[GGA-PBEsol] CaY2Se4 (P2/m), P substituting for Se (5-fold site), 1 in 16 (remark: doubtful): M_tot per cell = 0.167 μB, highest spin moment of any atom = 0.068 μB
[GGA-PBEsol] Tl3CoCl5 (I4/mcm), Cd substituting for Tl (8-fold site), 1 in 12 (remark: doubtful: it relaxed to a cell whose proportions differ from the given one's by over 8%): M_tot per cell = 11 μB, highest spin moment of any atom = 2.241 μB
[GGA-PBEsol] Zn4S3Se (R3m, rhombohedral), Cu at the Zn position (site 3 of 4), 1/16 substitution (remark: doubtful): M_tot per cell = 0.471 μB, highest spin moment of any atom = 0.139 μB
[rev-vdW-DF2] Te4O9 (R-3, rhombohedral), Fe at the Te position (6-fold site), 1/8 substitution (remark: doubtful: the moment doesn't fit the electron count, so bands are partly filled on this k-mesh): M_tot per cell = 2.242 μB, highest spin moment of any atom = 2.145 μB
[DFT-LDA] KSnF3 (R-3, rhombohedral), O at the F position, with 16.7% oxygen: M_tot per cell = 1 μB, highest spin moment of any atom = 0.388 μB
[HSE] MoCuAl2 (P4/mmm, tetragonal), neutral Mo on the Cu site, cell size N_atoms = 32 (remark: doubtful): M_tot per cell = 6.486 μB
[rev-vdW-DF2] Cs4CdZnPb2 (C2/m, monoclinic), Au at the Cd position, 1/4 substitution (remark: doubtful: the moment doesn't fit the electron count, so bands are partly filled on this k-mesh): M_tot per cell = 0.751 μB, highest spin moment of any atom = 0.125 μB
[AM05] AgCuAsO4 (I-4), Pt substituting for Ag, 1 in 4 (remark: doubtful: the moment doesn't fit the electron count, so bands are partly filled on this k-mesh): M_tot per cell = 1.761 μB, highest spin moment of any atom = 0.308 μB
[mBEEF] CaSnO3 (R-3), Nb substituting for Sn, 1 in 8: M_tot per cell = 1 μB, highest spin moment of any atom = 0.689 μB
[HSE] Ca2RuAg3O6 (C2/m, monoclinic), Zn at the Ag position (3-fold site), 1/9 substitution (remark: not the ground state): M_tot per cell = 8 μB, highest spin moment of any atom = 2.171 μB
[DFT-LDA] Cd5B3O9F (Cm, monoclinic), neutral vacant B site (site 2 of 2), cell size N_atoms = 36: M_tot per cell = 1 μB, highest spin moment of any atom = 0.462 μB
[optPBE-vdW] CsCr5Se8 (C2/m), neutral Cr interstitial, 28-atom cell (remark: doubtful: the moment doesn't fit the electron count, so bands are partly filled on this k-mesh): M_tot per cell = 35.82 μB, highest spin moment of any atom = 3.595 μB
[DFT-LDA] MoZnInF6 (P312, trigonal), neutral native In interstitial, cell size N_atoms = 27 (remark: doubtful: the moment doesn't fit the electron count, so bands are partly filled on this k-mesh): M_tot per cell = 8.242 μB, highest spin moment of any atom = 2.333 μB
[r2SCANh] In2Ga3PSb4 (Cm), neutral In vacancy (site 1 of 2), 30-atom cell (remark: doubtful: the moment doesn't fit the electron count, so bands are partly filled on this k-mesh): M_tot per cell = 1.5 μB, highest spin moment of any atom = 0.103 μB
[BEEF-vdW] BaPdAg2In4 (R-3m, rhombohedral), Fe at the Pd position, 1/4 substitution (remark: doubtful): M_tot per cell = 2.224 μB
[r²SCAN] TiCoPdGa (F-43m, cubic), In at the Ga position, 1/8 substitution (remark: doubtful: the cells may be in different spin or electronic states, so their differences needn't come from the stated change): M_tot per cell = 15.01 μB
[r²SCAN] Zr2N2Se (P6_3/mmc, hexagonal), Ge at the N position, 1/16 substitution: M_tot per cell = 0.993 μB, highest spin moment of any atom = 0.190 μB
[AM05] Rb5NaO2Te (P4/mmm, tetragonal), As at the Te position, 1/4 substitution: M_tot per cell = 1 μB, highest spin moment of any atom = 0.298 μB
[rVV10] W2Se3Te (P2/m), As substituting for Te, 1 in 4 (remark: doubtful: the moment doesn't fit the electron count, so bands are partly filled on this k-mesh): M_tot per cell = 0.633 μB, highest spin moment of any atom = 0.107 μB
[r²SCAN] LuF3 (Pm-3m, cubic), Ca at the Lu position, 1/8 substitution: M_tot per cell = 1 μB, highest spin moment of any atom = 0.130 μB
[DFT-LDA] Mg5ZnO6 (R3, rhombohedral), Ag at the Mg position (site 3 of 3), 1/20 substitution: M_tot per cell = 1 μB, highest spin moment of any atom = 0.351 μB
[r²SCAN] AgIn2PSe2 (I-4m2, tetragonal), Bi at the Se position, 1/10 substitution: M_tot per cell = 1 μB, highest spin moment of any atom = 0.297 μB
[DFT-LDA] HZn2BO4 (P2_1, monoclinic), Fe at the Zn position (site 2 of 2), 1/8 substitution: M_tot per cell = 4.027 μB, highest spin moment of any atom = 3.381 μB
[GGA-PBEsol] cubic BaSnO3 (Pm-3m), Cu substituting for Sn, 1 in 7: M_tot per cell = 1 μB, highest spin moment of any atom = 0.454 μB